DFT results

Crystal & Symmetry & System & Functional & Remark & Result & observed \\
\hline
tetragonal SrEuSi$_{4}$ & #119 & - & PET-OMat-S (machine-learned potential) & - & V/N 21.9 Å³/atom & - \\
monoclinic HfTiO$_{4}$ & #7 & - & HSE06 & - & calculated largest energy gap near the Fermi level 4.829 eV; calculated energy gap between occupied and unoccupied states 4.829 eV & HfTiO4 (orthorhombic, Pbcn): optical gap 3.42 eV (film, annealed, indirect allowed transition, XPS Hf:Ti 0.38:0.62, optical absorption) \\
cubic Hg$_{3}$SI & #221 & - & PBEsol & doubtful: it includes the strain energy of another functional's geometry & formation energy per atom -0.01 eV per atom & - \\
Sn3GeO8 & Immm & Bi substituting for Sn (site 2 of 2), 1 in 6 & MACE-MPA-0 (machine-learned potential) & - & substitution energy E$_{sub}$ 2.58 eV & - \\
monoclinic Mg$_{3}$CdF$_{8}$ & #10 & - & PBE & doubtful: the cell isn't fully relaxed & V/N 12.8 Å³/atom & - \\
trigonal Co$_{2}$Pd & #164 & (11$\bar{2}$0) surface plane, 3.8 Å slab & PBEsol & - & mean density of states in a window of roughly ±0.2 eV centred on E$_{F}$ 1.133 states/eV per atom; spin polarisation of the electronic states near the Fermi level -68.90 %; largest local spin magnetic moment μ$_{spin}$ 1.928 μ_B & - \\
In2GaAs3 & I-4m2 & (100) surface, 8.3 Å film & LDA & - & calculated energy band gap 0.77 eV & - \\
triclinic MgZn$_{3}$Si$_{4}$N$_{8}$ & #1 & - & B3LYP & - & calculated energy band gap 5.45 eV & - \\
monoclinic In$_{2}$Sb$_{2}$SeTe$_{5}$ & #8 & substitutional Bi impurity at the Te site (site 4 of 5), 10% Bi substitution & PBE+D3(BJ) & - & mean density of states in a window of roughly ±0.4 eV centred on E$_{F}$ 0.362 states/eV per atom & - \\
monoclinic TaNbO$_{5}$ & #11 & (010) surface plane, 5.8 Å slab & PBE & - & specific surface energy 0.61 J/m2 & - \\
cristobalite-type AlPO$_{4}$ & #82 & - & PBE+D3(BJ) & doubtful: it includes the strain energy of another functional's geometry & formation energy per atom -2.66 eV per atom & AlPO4 (phase not stated): formation enthalpy -1733.8 kJ/mol (single crystal, 298 K) \\
tetragonal Fe$_{3}$Co$_{2}$Pd & #123 & - & PBE & - & a 2.761 Å; c lattice constant 9.664 Å; density 8.831 g/cm³; average distance from each atom to its closest neighbor 2.492 Å; mean bond length at the Pd site for 14-fold coordination 2.809 Å & - \\